Computed values

| compound | case | functional | remark | IS energy referenced to the separated reactants, neutral site and gas-phase H₂ [eV] |
|---|---|---|---|---|
| near-interfacial regular Si-O bond in model 2 of the amorphous SiO₂/InGaZnO₄ stack, both layers being amorphous | 0.8 Å into the amorphous SiO2 from interface 2, total charge 0, reaction: Si-O + H2 → Si-H + H-O | HSE06 | one path at one site in one model; an end point may not be fully relaxed; the path dips below its start; not checked against measurements | 0.30 |
| oxygen vacancy near the a-Al₂O₃/a-InGaZnO₄ interface | 0.4 Å into the amorphous Al2O3 from interface 2, total charge 0, reaction: the O vacancy + H2 → 2 H on its cations | RPBE | one path at one site in one model; the H2 is bound to the site; the start is hardly a minimum; not checked against measurements | 1.87 |